Crystal	Symmetry	Case	Method	Result
beta-TiBa2O4	-	K incorporated on the Ba sublattice (K_{Ba}), Wyck. 4e, frac. coords 0.31 0.16 0.07, defect's lowest-energy growth limit	r2SCAN with HSE06 band edges	ΔEf(q = +1) with the Fermi energy at the VBM 0.43 eV
trigonal Zn2Cu2Ca3P4	P-3m1, no. 164	-	HSE06 with spin–orbit coupling	intrinsic carrier conc. (T = 300 K) 8.8e+13 cm⁻³
orthorhombic Mg2PN3	Cmc21, no. 36	Sc incorporated on the Mg sublattice (Sc_{Mg})	r2SCAN with HSE06 band edges	ε(3-/2-) − Ev 5.06 eV; Ec − ε(3-/2-) 0.00 eV
monoclinic V6SrO11	P21/m, no. 11	-	r2SCAN+U	saturation magnetic polarisation Js 0.37 T